[r2SCAN+rVV10] isolated slab with 16 metal-atom layers built from bulk P21/c Hf0.5Zr0.5O2 in the (-101) orientation, Hf and Zr ordered on alternating planes, unpassivated (remark: not checked against measurements): average net cation charge from Bader analysis in cation layer 7 from the surface, mean of both surfaces = 2.66 e, average net cation charge from Bader analysis in cation layer 8 from the surface, mean of both surfaces = 2.66 e
[r2SCAN+rVV10] isolated slab with 8 metal-atom layers built from bulk P42/nmc HfO2 in the (112) orientation, indices referred to a 3.6 × 3.6 × 5.2 Å cell, 1 × (2 N substituting for 3 O) per 36 Å² surface cell on each side (remark: not checked against measurements; the film left that phase as it relaxed, and what it became depends on the search): mean QTAIM charge of the cations in cation plane 7 from the surface with the higher vacuum level = 2.57 e, mean QTAIM charge of the cations in cation plane 8 from the surface with the higher vacuum level = 2.46 e
[r2SCAN+rVV10] a free-standing (011) film of 8 cation layers cut from polar orthorhombic (Pca21) ZrO2, polar axis c, at +1.5% biaxial strain, with 1 × (OH⁻ added on the positive face and H⁺ added on the negative face) per 39 Å² cell (remark: not checked against measurements): average cation Bader charge in cation layer 7 (counted from the positive polar surface) = 2.69 e, average cation Bader charge in cation layer 8 (counted from the positive polar surface) = 2.62 e